At the HSE06 level, lithium replacing aluminum paired with hydrogen in an interstitial position in wurtzite AlN in P6$_3$mc (charge +1, spin 1, about Cs symmetry, nucleus: Al with 4 N at 1.87 to 1.90 Å, 1.9 Å from the atom with the most spin, mean of 4 alike) (remark: the ground state is unsure) shows a quadrupole coupling eQVzz/h of ²⁷Al of 4.32 MHz, a field-gradient asymmetry η of 0.67, a net spin on the atom (in its Voronoi cell) of -0.002 electrons, a net s spin on the atom (in its PAW sphere) of -0.003 electrons, a net p spin on the atom (in its PAW sphere) of -0.005 electrons and a net d spin on the atom (in its PAW sphere) of 0.004 electrons.
At the r²SCAN on HSE06 geometries level, calcium replacing aluminum paired with lanthanum replacing aluminum in alpha-Al$_2$O$_3$ (charge 0, spin 1/2, about C1 symmetry, nucleus: Al with 6 O at 1.86 to 1.99 Å, 1.86 Å from the atom with the most spin) (remark: the sign means little, as η is near 1) shows a quadrupole coupling eQVzz/h of ²⁷Al of -2.86 MHz.